compound & system & method & remark & Hf 4f7/2 core ionization energy (relative to the vacuum level of the surface with no adsorbate, calibrated using one experimental peak) [eV] \\
\hline
fluorinated monoclinic HfO$_2$(001) surface with 7.6 bridging F atoms per nm² & surface Hf atom (bonded to 4 O and 2 F, and to F of the adsorbate; 0.9 Å below the adsorbate-free surface's top heavy atom) beside reacted HF (split into F (on Hf) and H (on O)), at a coverage of 0.95/nm² & PBEsol ΔSCF on r²SCAN+rVV10 geometries & its lab check passed, but had no case like this; one of several forms of this termination; the surface is metastable, as it has a lower form; its calibration, in a metal, may not carry over; other products may be lower; less sure for a transition metal in a compound & 22.62 \\